DFT results

Compound	Symmetry	System	Theory	Remark	Result
orthorhombic NiGe	Pnma	(010) surface, 6.9 Å film	WC	doubtful: it includes the strain energy of another functional's geometry	surface energy 1.82 J/m2
KRbAgAlF6	F-43m	-	PBE	doubtful: it includes the strain energy of another functional's geometry	energy of formation -2.77 eV/atom
ZrN	I4/mmm	substitutional Hf on the Zr site, (001)-oriented, in-plane biaxial strain of +3%, 1 of 16 sites doped	PBE	-	lattice constant a 3.348 Å; lattice constant c 4.537 Å; mean distance from the doped site to its 6 nearest neighbours 2.291 Å; change in volume per atom -0.093 %
ordered Zr0.5Ti0.5Si	Pmn21	-	PET-MAD-S 1.6 (machine-learned potential)	-	shear modulus (Hill average) 90.69 GPa; Young's modulus (Hill average) 221.3 GPa; Poisson's ratio (Hill average) 0.220; longitudinal speed of sound in a polycrystal 7.122 km/s; transverse speed of sound in a polycrystal 4.266 km/s; elastic Debye temperature 554.6 K
Nb2WMo2	C2/m	(110) face, slab thickness = 8.5 Å	PBEsol	-	surface energy 3.16 J/m2
Ni2InBi	Pmn21	-	r2SCAN	-	density of states within about 0.2 eV of the Fermi level 0.633 states/eV per atom
ReO3-type WO3	-	neutral Li in an interstitial position, W-rich limit, 32-atom supercell	TPSS	doubtful: it includes the strain energy of another functional's geometry	defect formation energy -3.12 eV
ordered Cd0.5Zn0.5S	P3m1	(11-20) face, slab thickness = 7.9 Å	PBEsol	-	electron affinity 4.00 eV